First-principles data

rhombohedral F3LiV in R3c by DFT-PBEsol → cell length a 5.146 Å, unit-cell edge length c 14.00 Å
rhombohedral AlGaO3 in R-3 by DFT-PBEsol → cell length a 4.884 Å, unit-cell edge length c 13.25 Å
trigonal Co2Ir in P-3m1, substitutional Ni impurity at the Ir site, 25% Ni doping, -0.8% biaxial strain in the (0001) plane by DFT-PBEsol → cell length a 2.589 Å, unit-cell edge length c 12.03 Å, average of the 12 shortest interatomic distances from the doping site 2.555 Å, relative change in volume per atom -1.351 %
γ-Ge3N4 in Fd-3m by DFT-r2SCAN → cell length a 8.224 Å, calculated density 6.542 g/cm^3, ⟨dNN⟩ 1.923 Å, avg. distance from Ge to its 4 NNs 1.960 Å [experiment: a = 8.213 Å (γ, spinel), density 6.57 g/cm³ (γ, spinel)]
hexagonal IMoP in P6_3mc, substitutional Se impurity at the I site, substitution level 1/8 by r2SCAN+rVV10 → cell length a 3.374 Å, unit-cell edge length c 12.64 Å, average of the 3 shortest interatomic distances from the doping site 2.541 Å, relative change in volume per atom -1.130 %
hexagonal GaS by PBE+D3(BJ) → cell length a 3.607 Å, unit-cell edge length c 15.48 Å [experiment: a = 3.59, c = 15.49 Å (hexagonal, layered)]
3R-MoSSe in R3m by PBE+D3(BJ) → cell length a 3.216 Å, unit-cell edge length c 18.41 Å, calculated density 6.253 g/cm^3, ⟨dNN⟩ 2.444 Å, mean spacing of neighbouring layers 6.135 Å
monoclinic GeO8Si3 in C2, substitutional Al impurity at the Si site (site 2 of 2), substitution level 1/6 by DFT-PBEsol → cell length a 7.209 Å, lattice parameter b 7.195 Å, unit-cell edge length c 6.999 Å, average of the 4 shortest interatomic distances from the doping site 1.748 Å, relative change in volume per atom 3.811 %
C54 Si2Ti in Fddd, substitutional Mn impurity at the Ti site, 1-in-12 doping, with -3% equibiaxial strain parallel to (010) by DFT-PBE → cell length a 4.663 Å, lattice parameter b 8.302 Å, unit-cell edge length c 8.262 Å, average of the 10 shortest interatomic distances from the doping site 2.594 Å, relative change in volume per atom -0.598 %
monoclinic GeMg2N4Si in Pc, substitutional S impurity at the N site (site 3 of 4), substitution level 1/16 by DFT-PBE → cell length a 5.242 Å, lattice parameter b 5.493 Å, unit-cell edge length c 8.453 Å, average of the 4 shortest interatomic distances from the doping site 2.323 Å, relative change in volume per atom 4.500 %
monoclinic AsNb4P5Ta2 in Cm by DFT-r2SCAN → cell length a 11.97 Å, lattice parameter b 3.354 Å, unit-cell edge length c 10.05 Å
rhombohedral B6P in R-3m, substitutional Si impurity at the P site, substitution level 1/4 by DFT-r2SCAN → cell length a 6.002 Å, unit-cell edge length c 11.90 Å, average of the 3 shortest interatomic distances from the doping site 1.964 Å, relative change in volume per atom 1.409 %